Computed values

Task: estimate the r²SCAN+D3(BJ)-ATM result for Ba2Ga4PSe7 (P2) (far pair).
Answer: net spin magnetization integrated over the cell 2 μ_B and largest single-site spin moment (m_max) 0.454 μ_B

Task: estimate the CAM-B3LYP result for θ-aluminum(III) oxide.
Answer: theoretical largest spacing between adjacent energy levels near the Fermi level 10.24 eV and theoretical HOMO-LUMO energy gap ΔE_HL 10.24 eV
Experimentally, it has a band gap of 7.4 eV (θ).

Task: estimate the DFT-HSE06 result for ScAg8Zn4 (C2/m).
Answer: density of states within about 0.4 eV of the Fermi energy 0.358 states/eV per atom

Task: estimate the DFT-r2SCAN result for a (001)-oriented slab of Ba4PtP (about 10 Å thick (on the ordered crystal's own axes), with Rh for the outermost Pt) (remark: doubtful).
Answer: WF 2.3 eV

Task: estimate the DFT-HSE06 result for a (010) slab of YSeO3F (P21/m) (7.0 Å film).
Answer: average nearest-neighbor distance 1.861 angstrom, film thickness (nucleus to nucleus) 5.846 angstrom and shortest interatomic contact 1.681 angstrom

Task: estimate the DFT-PBEsol result for NpSi (Cmcm).
Answer: density of states within about 0.2 eV of the Fermi energy 1.834 states/eV per atom

Q: What does DFT-HSE06 give for SrAuZn (Pnma)?
A: The density of states within about 0.4 eV of the Fermi energy is 0.490 states/eV per atom.

Task: estimate the DFT-PBEsol result for a neutral Sb vacancy (site 2 of 4) in In5AsSb4 (Cm) (30-atom cell, from the pure elements) (remark: doubtful).
Answer: defect formation energy 2.1 eV

Q: What does PBEsol+DMFT give for a (11-20) slab of La2NiCuO6 (R-3) (5.4 Å film)?
A: The theoretical VBM–CBM gap is 0.0 eV.

Task: estimate the CHGNet 0.3.0 (machine-learned potential) result for a (0001) slab of Ru3Co (P63/mmc) (8.3 Å film).
Answer: surface formation energy 1.6 J m-2

Q: What does PET-OMAD-S (machine-learned potential) give for Hg3SSe2 (Cc)?
A: The bulk modulus B is 52 GPa.

Q: What does DFT-r2SCAN give for MgAuZn2 (I-4m2)?
A: The volume per atom is 16 Å³ per atom.

Q: What does rVV10 give for an arsenic substitutional on sulfur (site 7 of 7) in W3SnS7Se (P3m1) (1 in 21)?
A: The substitution energy E_sub is 1.9 eV.

Task: estimate the r²SCAN+D3(BJ) result for neutral interstitial cadmium in Cd4OF6 (P42/nmc) (44-atom cell, from the pure elements).
Answer: defect formation energy 2.2 eV

Q: What does DFT-HSE06 give for a (10-11) slab of La4ZnAl2 (R-3m) (8.9 Å film)?
A: The theoretical VBM–CBM gap is 0.0 eV.

Q: What does DFT-r2SCAN give for a neutral vacant iodine site (next to 3 K, 2 Na and 1 Tl) in K2NaTlI4 (P2/m) (32-atom cell)?
A: The net spin magnetization integrated over the cell is 1 μ_B and the largest single-site spin moment (m_max) is 0.247 μ_B.